| Crystal | Case | Method | ¹³C hyperfine tensor eigenvalue with the smallest absolute value [MHz] | A(¹³C) principal value (second largest in magnitude) [MHz] | A(¹³C) principal value (largest in magnitude) [MHz] | Core-polarization correction to the ¹³C Fermi-contact hyperfine coupling [MHz] |
|---|---|---|---|---|---|---|
| 3C-SiC | Ni$_{\mathrm{Si}}$ defect, 3C polytype, charge 0, spin 1, about Cs symmetry, nucleus: C with 4 Si at 1.88 to 1.89 Å, 4.76 Å from the atom with the most spin, mean of 4 alike | DFT-HSE06 | 4.16 | 4.18 | 7.84 | -1.12 |
| diamond (C) | (S$_{\mathrm{C}}$ + C$_{\mathrm{i}}$) complex, charge +1, spin 1/2, about C1 symmetry, nucleus: C with 4 C at 1.47 to 1.60 Å, 2.16 Å from the atom with the most spin | DFT-HSE06 | 61.1 | 62.9 | 79.3 | -4.14 |